First-principles data

compound, symmetry, functional, bulk modulus K [GPa]
W2FeB2, Immm, r²SCAN, 319
Hf2N2S, "P-3m1, #164", r²SCAN, 178
Zr2GdB6, "P6/mmm, #191", r²SCAN, 211
CuHfSc, "I4mm, #107", GGA-PBE, 89
AlVOs2, "Pm-3m, #221", r²SCAN, 285
famatinite Cu3SbS4, I-42m, r²SCAN, 77
RaRuPdSb2, P4/nmm, r²SCAN, 56
MnV, "Pm-3m, #221", r²SCAN, 89
Co4EuSrAs4, "Cmmm, #65", r²SCAN, 74
Li5HS2, P63/mmc, GGA-PBE, 37
Ir2SrS4, "Fd-3m, #227", r²SCAN, 104
Cr6Re5C7, P-6m2, r²SCAN, 375
iridium oxide (IrO2), "Pa-3, #205", GGA-PBE, 292
Be7Ir2Ta3, "R-3m, #166", GGA-PBE, 180
Mn2Gd2I, "Cmcm, #63", r2SCAN+rVV10, 43
Pt2RbS3, "R-3m, #166", r²SCAN, 36